Simulation summary

Crystal & Space group & Functional & Electrical resistivity at 300 K [uOhm cm] \\
\hline
BaZn$_{2}$Al$_{2}$ & P4/mmm & PBEsol & 21.5 \\